Calculated properties

We ran r2SCAN+rVV10 on La2SbSe in R-3m, No. 166 and found that its elastic stiffness C11 is 111 GPa, its elastic stiffness C12 is 34.6 GPa, its elastic stiffness C13 is 50.9 GPa, its elastic stiffness C33 is 91.0 GPa, its elastic stiffness C44 is 55.5 GPa and its elastic stiffness C14 is 22.7 GPa.

We ran r2SCAN+rVV10 on CaCoSr in C2/m, No. 12 and found that its elastic stiffness C46 is -3.5 GPa.